First-principles data

compound; symmetry; case; functional; quadrupole coupling eQVzz/h of ¹⁴N [MHz]; net spin on the atom (in its Voronoi cell) [electrons]
wurtzite AlN; P6_3mc, hexagonal; Ca_Al–Ga_Al complex, charge 0, spin 1/2, about C1 symmetry, nucleus: N with 2 Al at 1.90 to 1.93 Å, 1 Ga at 1.95 Å and 1 Ca at 2.22 Å, with the most spin; r2SCAN on HSE06 geometries; 4.20; 0.693